{"formula": "amorphous InGaZnO4", "case": "nearest metal to an H on metal at interstitial H (charge -1)", "xc": "LAK on r2SCAN geometries", "remark": "such values missed their lab check, which had only other elements; a learned potential made the glass; some sites include a lasting rearrangement of the glass; most sites probably have a lower form", "size of the quadrupole coupling C_Q of ¹¹⁵In (mean over 16 sites where that is In) [MHz]": 221, "size of the quadrupole coupling C_Q of ¹¹⁵In (lowest of 16 sites where that is In) [MHz]": 111, "size of the quadrupole coupling C_Q of ¹¹⁵In (highest of 16 sites where that is In) [MHz]": 415, "scatter (1σ) of the size of the quadrupole coupling C_Q of ¹¹⁵In (over 16 sites where that is In) [MHz]": 86, "size of the quadrupole coupling C_Q of ¹¹⁵In (mean over the 8 sites where it's bonded to 4 O and 1 H) [MHz]": 245, "size of the quadrupole coupling C_Q of ¹¹⁵In (mean over the 8 sites where it's bonded to 5 O and 1 H) [MHz]": 197}
{"formula": "F2 adsorption complex on clean Rh(111)", "case": "coverage 1.01 per nm², reacted: split into 2 × F (on Rh), 1 F-F bond opened", "xc": "r2SCAN+rVV10", "nonlocal dispersion term of the adsorption energy [eV]": -0.18}
{"formula": "non-crystalline In–Ga–Zn oxide with [In]:[Ga]:[Zn] = 5:1:6", "case": "O atom (bonded to 1 In and 3 Zn; 3.51 Å from the defect) at interstitial H (charge +1; as a hydroxyl; nearest metals Zn at 2.4 Å, Zn at 2.4 Å, In at 2.5 Å, Zn at 2.8 Å and In at 2.9 Å)", "xc": "LAK on r2SCAN geometries", "remark": "such values missed their lab check; a learned potential made the glass", "quadrupole coupling C_Q of ¹⁷O [MHz]": -2.82}
{"formula": "gas-phase reaction BCl(OH)2 → B(OH)2 + Cl", "xc": "a collision-limit estimate on PBE0-D3(BJ)", "remark": "not checked against measurements", "log10 of an upper bound on the high-pressure rate constant in s⁻¹ (200 °C)": -38.3, "log10 of an upper bound on the high-pressure rate constant in s⁻¹ (300 °C)": -28.7, "log10 of an upper bound on the high-pressure rate constant in s⁻¹ (400 °C)": -21.9}
{"formula": "m-HfO2", "case": "Ta in an interstitial position (Ta_i), charge +2, spin 1/2, about C1 symmetry", "xc": "r2SCAN on HSE06 geometries", "net spin on all the Hf atoms [electrons]": 0.23, "net spin on all the O atoms [electrons]": 0.28, "net spin on all the Ta atoms [electrons]": 0.49}
{"formula": "OH- and NH-terminated β-Si3N4(0001) (6.0 OH/nm², 6.0 NH/nm²)", "case": "reaction O-H* + MoOF4 → O-MoOF3* + HF, 1.50 nm² cell", "xc": "rev-vdW-DF2//r2SCAN+rVV10", "remark": "r2SCAN+rVV10 missed its lab check on barriers; from a constrained structure, not a true saddle; includes a surface proton's move; the slab has a lower form", "activation barrier (from the adsorbed state) [eV]": 1.10}
{"formula": "ZB AlN containing 25% calcium and 25% zirconium (cation basis)", "case": "stress-free, one quasi-random Al24Ca12Zr12N48 cell", "xc": "HSE06 on r2SCAN+rVV10 geometries", "remark": "not checked against measurements", "highest filled level relative to the wurtzite phase's (aligned at the anions) [eV]": -0.06, "lowest empty level relative to the wurtzite phase's (aligned at the anions) [eV]": -0.19}
{"formula": "AgTaO3 in the ilmenite (FeTiO3-type) structure", "case": "stress-free", "xc": "DFT (PBEsol)", "remark": "not checked against measurements; the ilmenite-type cell's phonons weren't tested", "energy relative to the perovskite phase [meV per formula unit]": 54.2}
{"formula": "reaction Ru(C6H6)(chd)* → Ru(cyclo[CCHCHCHCHCH])(chd)* + H* on Ru(0001) precovered with 1.3 chd per nm²", "case": "1.59 nm² cell, chd: 1,3-cyclohexadiene", "xc": "harmonic transition-state theory on optB88-vdW//rev-vdW-DF2", "remark": "the same calculation in rev-vdW-DF2 missed its lab check on clean surfaces' barriers; the search may have missed a lower arrangement of the layer; any barrier to entering the layer is left out; may be too fast, as any rise to the separated fragments isn't counted", "log10 of the reaction probability per collision from the gas (300 °C, if the layer doesn't block it)": 0.0}
{"formula": "α-cristobalite SiO2(101) with 4.9 Q3 silanols (single Si-OH) per nm²", "case": "reaction O-H* + ZrCl4 → O-ZrCl3* + HCl (first ligand exchange), 1.63 nm² cell", "xc": "rev-vdW-DF2//r2SCAN+rVV10", "remark": "not checked against measurements", "adsorption energy before reaction (negative if bound) [eV]": -0.94, "reaction energy (from the separated reactants to the separated products) [eV]": -0.28, "reaction energy (from the separated reactants to the separated products, at the best site found) [eV]": -0.49, "reaction energy (from the separated reactants to the adsorbed products, before desorption) [eV]": -0.46, "desorption energy of the gaseous product [eV]": 0.18}
{"formula": "ferroelectric LiTaO3", "sg": "#161", "case": "Al in an interstitial position (Al_i)", "xc": "DD-RSH-CAM", "remark": "a lower state may be missing; the guest may have taken a host atom's site; this method missed its lab check on levels", "zero phonon line (hole capture at charge +2) [eV]": 5.82, "relaxation energy (hole capture at charge +2) [eV]": 0.69, "mean phonon energy (hole capture at charge +2) [meV]": 95, "lower bound on the Huang Rhys factor (hole capture at charge +2)": 7.3, "classical barrier to nonradiative capture (hole capture at charge +2) [eV]": 9.61, "emission peak if radiative (hole capture at charge +2) [eV]": 5.14}
{"formula": "an isolated pair of neutral Cu and Hg atoms", "case": "lowest electronic state found, head-on collision, by centre-of-mass energy", "xc": "scalar-relativistic Hartree-Fock", "remark": "not checked against measurements", "distance of closest approach (at 1000 eV) [Å]": 0.666, "distance of closest approach (at 3000 eV) [Å]": 0.4905}